Calculated properties

According to DFT-r2SCAN, Hf3TiC2N2 (P4mm) has a density of states N(E) averaged over approximately EF ± 0.2 eV of 0.234 states/eV per atom. According to DFT-PBEsol, MgAg (R-3m) has a density of states N(E) averaged over approximately EF ± 0.2 eV of 0.315 states/eV per atom, a Fermi-surface average of vF of 11.24 10⁵ m/s, a shear modulus (VRH average) of 21.58 GPa, a Hill-averaged Young's modulus of 58.67 GPa, a c11 of 113.1 GPa and a c12 of 50.16 GPa. According to DFT (LDA), a (11-20)-oriented surface of trigonal TiAlN2 (P3m1) (t_film = 7.9 Å) has a density of states N(E) averaged over approximately EF ± 0.2 eV of 0.418 states/eV per atom. According to DFT-PBE, a (100)-oriented surface of tetragonal PdZnAl4 (I422) (t_film = 12.4 Å) (remark: doubtful) has a density of states N(E) averaged over approximately EF ± 0.2 eV of 0.401 states/eV per atom. According to PBE+D3(BJ), a (11-20)-oriented surface of hexagonal Cs2GeCS (P-6m2) (t_film = 5.3 Å) (remark: doubtful) has a density of states N(E) averaged over approximately EF ± 0.2 eV of 1.047 states/eV per atom. At the DFT-r2SCAN level, a (11-20)-oriented surface of rhombohedral AlTaCSi (R3m) (t_film = 4.5 Å) shows a density of states N(E) averaged over approximately EF ± 0.2 eV of 0.401 states/eV per atom. At the DFT-PBE level, a (001) film of Nb (about 12 Å thick, with Mo for the outermost Nb) shows a density of states N(E) averaged over approximately EF ± 0.2 eV of 1.378 states/eV per atom, a spin polarisation near the Fermi level of 2.12 % and a highest spin magnetic moment among all atomic sites of 0.415 Bohr magnetons. At the PBE+D3(BJ) level, BaSi2 (P6/mmm) shows a density of states N(E) averaged over approximately EF ± 0.2 eV of 0.514 states/eV per atom.